First-principles data

Crystal, Case, Theory, Remark, Result
gas-phase reaction Zn(NEt2)2 + H2S → Zn(NEt2)(SH) + HNEt2, -, PBE0-D3(BJ), not checked against measurements; the reactants first form a complex; the barrier from the reactants' complex may be much higher, "single-step enthalpy of the transition state relative to separated reactants at 298 K -15.3 kJ/mol; entropy change from separated reactants to the transition state of one step (298 K, 1 bar) -149 J/(mol K)"
elementary step CHC(C)C* + * → CHCC* + C* on Ru(10-15), -, optB88-vdW//rev-vdW-DF2, the same calculation in rev-vdW-DF2 missed its lab check, activation barrier relative to the adsorbed reactant 0.69 eV
amorphous indium gallium zinc oxide with an atomic ratio of In:Ga:Zn = 2:3:1, "In atom (bonded to 6 O at 2.09 to 2.26 Å), defect-free, quenched sample 2", HSE06 on r2SCAN geometries, "such values missed their lab check, which had only other elements; a learned potential made the glass", ¹¹⁵In NMR quadrupolar coupling parameter C_Q -52 MHz
Σ75 (7-51)[11-2] symmetric tilt grain boundary in fcc Rh, -, RPBE, not checked against measurements, work of separation per unit area 3.24 J/m^2
"gas-phase dissociative ionization e⁻ + 1,3-C4H6 → CH2CHCHCH + H⁺ + 2 e⁻", "parent molecule: 1,3-butadiene", CCSD(T)//ωB97X-D3(BJ), -, 0 K thermochemical threshold energy 18.36 eV
reaction Ta(N(CH3)2)4(NH3)* → Ta(N(CH3)2)4* + NH3* on N-terminated ε-TaN(10-11), -, optB88-vdW//rev-vdW-DF2, this method puts whole depositions too far uphill, "surface reaction energy ΔE, each adsorbate in its own cell -1.75 eV"
reaction NbCp(CO)4* → Nb(CO)4* + (Cp)* on Si-terminated NbSi2(10-12), -, rev-vdW-DF2, "this method missed its lab check; the barrier may be far too high, as the path may not begin at the reactant's lowest pose", "activation barrier relative to the adsorbed reactant 1.13 eV; Ea,app (from the gas-phase reactant) -0.46 eV"
amorphous Ga-Zn oxide (Ga:Zn = 2:1), "Ga atom (neighbours O at 1.81, 1.87 and 1.93 Å; nearest metal Zn at 3.01 Å; 1.92 Å from the defect) with the most spin in its sphere at an O vacancy (charge +1; the missing O was bonded to 2 Ga and 1 Zn; nearest metals Zn at 1.9 Å, Ga at 1.9 Å, Ga at 2.5 Å, Ga at 3.1 Å and Ga at 3.2 Å)", HSE06 on r2SCAN geometries, not checked against measurements; a learned potential made the glass; this method's Ga and In couplings were 30 to 70% too small in two measured radicals; the isotropic part lacks core polarization; this form is never the stable one in HSE06, ⁶⁹Ga isotropic hyperfine coupling constant 1828 MHz; principal value of A(⁶⁹Ga) with the smallest magnitude 1762 MHz; principal value of A(⁶⁹Ga) with the second-largest magnitude 1765 MHz; ⁶⁹Ga HFC tensor principal value of greatest magnitude 1958 MHz